Simulation summary

bare Ni(111) substrate, ordered monolayer of the phosphonic acid C12H24F3O3P (R-PO(OH)2 → RPO3H* + ½ H2, R = 12,12,12-trifluorododecyl), 4.81 molecules per nm², 1 per cell by r2SCAN+rVV10 on rev-vdW-DF2 geometries (remark: not checked against measurements; uncertain by about 0.2 μB) -> change in the ferromagnetic slab's spin moment on coating 0.1 μB per molecule